Calculated properties

vdW-DF-cx predicts that ScPt5 [P6/mmm] has an E_form of -0.43 eV per atom. r2SCAN+rVV10 gives Hf2VS5Te [P3m1] an E_form of -1.40 eV per atom. r2SCAN predicts that TaAlSi [P3112] has an E_form of -0.35 eV per atom. RPA@r2SCAN predicts that W3S4Se2 [P3m1] has an E_form of -0.84 eV per atom. RPA@r2SCAN gives selenium dioxide (SeO2) [P42/mnm] (remark: doubtful: it includes the strain energy of another functional's geometry) an E_form of -0.17 eV per atom. Experimentally, SeO2 (P42/mbc) has a formation enthalpy of -225.35 kJ/mol (298 K). BLYP predicts that TiW4Si3C8 [P3m1] (remark: doubtful: it includes the strain energy of another functional's geometry) has an E_form of 0.13 eV per atom. PET-OMAD-S (machine-learned potential) gives Zn5Te2SSe2 [P1] (P1 ordering, 61% unlike pairs) an E_form of -0.57 eV per atom. r2SCAN predicts that TiV3Co4Si4 [Pm] has an E_form of -0.61 eV per atom. HSE06 gives HfZnPd6 [P4/mmm] (remark: doubtful: it includes the strain energy of another functional's geometry) an E_form of -0.75 eV per atom. HSE06 predicts that Mn3SiTe4 [I-42m] (remark: not the ground state; doubtful: it includes the strain energy of another functional's geometry) has an E_form of -0.26 eV per atom. LDA predicts that Al3Te4 [C2/m] has an E_form of -0.36 eV per atom. r2SCAN+rVV10 gives FePSe4 [C2/m] an E_form of -0.18 eV per atom. r2SCAN predicts that TiIrCoCu [F-43m] has an E_form of -0.33 eV per atom. r2SCAN predicts that La3Tl [Pm-3m] has an E_form of -0.32 eV per atom. WC gives Ba5AgZn4 [P4/mmm] an E_form of -0.06 eV per atom. r2SCAN gives ZnGe2O5 [P-1] an E_form of -1.78 eV per atom. PBEsol gives Co2NiAl2 [R3m] an E_form of -0.36 eV per atom. PBEsol gives CrFePt2 [C2/m] an E_form of -0.17 eV per atom. r2SCAN+rVV10 predicts that V4WC4N [R-3m] has an E_form of -0.57 eV per atom. HSE06+D3(BJ) predicts that Hf2Br5Cl [Amm2] has an E_form of -1.71 eV per atom. rev-vdW-DF2 gives ordered GaSe0.25S0.75 [C2/m] (C2/m ordering, 44% unlike pairs) an E_form of -0.69 eV per atom. optPBE-vdW predicts that TiCrMo2C2N2 [P-3m1] has an E_form of -0.45 eV per atom. mBEEF predicts that LaZnPO [R-3m] (remark: doubtful: it includes the strain energy of another functional's geometry) has an E_form of -2.08 eV per atom. PET-OMat-S (machine-learned potential) gives Y5CuIn4 [P4/mmm] an E_form of -0.46 eV per atom. HSE06 predicts that La4Ni6Pt2SiGe7 [I-42m] has an E_form of -0.84 eV per atom. r2SCAN predicts that LaCoPtSi2 [P4/nmm] has an E_form of -0.91 eV per atom. PBEsol gives Fe2Sn [P-3m1] an E_form of 0.19 eV per atom. PBEsol gives CoTe5 [Cmmm] an E_form of 0.02 eV per atom. MACE-MPA-0 (machine-learned potential) predicts that MnCo2Tl3 [P4/mmm] has an E_form of 0.56 eV per atom. PET-OMat-S (machine-learned potential) predicts that TaNi3Si2 [C2/m] has an E_form of -0.50 eV per atom. optB86b-vdW gives Nb6Ni7 mu phase (remark: doubtful: it includes the strain energy of another functional's geometry) an E_form of -0.22 eV per atom. vdW-DF-cx gives Pt5RuZn4 [P4/mmm] (remark: doubtful: it includes the strain energy of another functional's geometry) an E_form of -0.38 eV per atom.